First-principles data

crystal & symmetry & case & functional & remark & result & measured \\
\hline
HfIn₂MgO₆ & P3̄m1, #164 & +2.25% axial strain along [112̄0] at fixed cross-section & PET-MAD-S 1.6 (machine-learned potential) & - & strain energy per atom 4.380 meV per atom; stress along the uniaxial loading direction (positive for tension) 4.804 GPa & - \\
Cd2PI & R3m & +1.5% biaxial strain in the (0001) plane & DFT-PBEsol & without LO-TO splitting & ω_max(Γ) 303 cm^-1 & - \\
Ga₃As₂Sb & C222, #21 & - & PET-OMat-S (machine-learned potential) & - & ΔE vs. I4̄m2 order -1.204 meV per atom & - \\
Pt₂Co₃Re₃ & P6̄m2, #187 & sheared by +1.5% between the [112̄0] and [0001] axes & DFT-PBEsol & - & mean distance to the closest neighbouring atom 2.567 Å; minimum distance from Pt to its nearest neighbors 2.598 Å; longest Pt bond length in the first coordination shell 2.693 Å & - \\
ScAlN2 & P3m1 & at 20 GPa & DFT-PBE & without LO-TO splitting & ω_max(Γ) 742 cm^-1 & - \\
TaBiCd₂O₆ & R3̄, #148 & - & LAK & - & electron band mass 0.48 mₑ & - \\
RhFe₃N & Pm3̄m, #221 & (111) biaxial strain, ε = +1.6% & DFT (LDA) & - & a 3.736 Å; D_calc 9.062 g/cm³; mean distance to the closest neighbouring atom 2.018 Å; minimum distance from Rh to its nearest neighbors 2.616 Å; longest Rh bond length in the first coordination shell 2.667 Å; strain along the (111) plane normal -1.364 % & - \\
BiNaSe₂ & R3̄m, #166 & using the AgBiSe₂ cell parameters & DFT-PBE & - & mean distance to the closest neighbouring atom 2.933 Å; average of the 6 shortest interatomic distances from the Na site 2.931 Å & - \\
Mo₂SeS₃ & P3m1, #156 & (0001) biaxial strain, ε = -0.8% & rev-vdW-DF2 & - & electron band mass 0.57 mₑ & - \\
TiSi5N8 & I-4 & - & GFN1-xTB (tight binding) & - & lowest optical phonon frequency at Γ (imaginary shown as negative) 181.3 cm^-1 & - \\
CdAg₂GeSe₄ & C2, #5 & - & PBE+D3(BJ) & - & volume 26 Å³/atom & - \\
As₄Se₃S₃ & - & sheet, +1% uniaxial strain along the shortest lattice vector & DFT-PBE & doubtful & electron affinity (EA) 3.7 eV & - \\
AuPdGe₂ & Pmn2₁, #31 & - & DFT-PBE & - & volume 18 Å³/atom & - \\
wurtzite aluminium nitride & P6₃mc, #186 & (101̄0) biaxial strain, ε = -2.4% & r²SCAN+D3(BJ) & - & static dielectric constant 8 & unstrained AlN (wurtzite, P63mc): static permittivity = 8.5 (approximate) \\
B₆N₅As & R32, #155 & - & r²SCAN+rVV10 & - & a 4.600 Å; c lattice constant 20.81 Å; D_calc 2.740 g/cm³; mean distance to the closest neighbouring atom 1.507 Å & - \\
Gd2Cu4Ge3Si & P4mm & - & PBE+U & - & volume 17 Å³/atom & - \\
orthorhombic tridymite (silicon(IV) oxide) & C222₁, #20 & -0.75% uniaxial strain parallel to [100] & non-SCC DFTB (tight binding) & - & strain energy per atom 0.111 meV per atom; stress along the uniaxial loading direction (positive for tension) -0.335 GPa & - \\
InGaAl2P4 & Pm & -0.75% uniaxial strain along [010] & DFT-PBEsol & - & volume 21 Å³/atom & - \\
VCrH & Cm & +1.5% biaxial strain in the (001) plane & PET-MAD-S 1.6 (machine-learned potential) & - & strain energy per atom 2.947 meV per atom; mean in-plane stress σ∥ (positive = tensile) 3.592 GPa & - \\
MoTiSe₂ & P3̄m1, #164 & - & PET-OMat-S (machine-learned potential) & - & Hill shear modulus 68.18 GPa; Young's modulus (Voigt–Reuss–Hill average) 174.4 GPa; C11 179.4 GPa; C12 72.19 GPa; C13 127.0 GPa; C33 220.7 GPa & - \\
FeCrO₃ & R3̄, #148 & -1.2% uniaxial strain parallel to [0001] & DFT-PBE & - & a 5.046 Å; c lattice constant 13.56 Å; D_calc 5.193 g/cm³; mean distance to the closest neighbouring atom 1.940 Å; minimum distance from O to its nearest neighbors 1.937 Å; longest O bond length in the first coordination shell 2.230 Å & unstrained FeCrO3 (R-3c): density = 5 g/cm³ \\
CdPbBr₄ & - & sheet, biaxially strained in plane by +0.5% & DFT-HSE06 & - & electron affinity (EA) 3.3 eV & - \\
ZrCaCSe & P3m1, #156 & - & HSE06@PBE & - & calculated minimum direct band gap 2.068 eV & - \\
GeSi7 & Pmm2 & at 1 GPa & GFN1-xTB (tight binding) & - & volume 22 Å³/atom & - \\